Simulation summary

We ran mBEEF on Li3UO4 in P2/c and found that its largest spin moment on one atom is 1.085 μB. We ran PET-MAD-S 1.6 (machine-learned potential) on trigonal Zn₃Hg₄MgTe₈ in P3m1 and found that its bulk modulus is 41 GPa.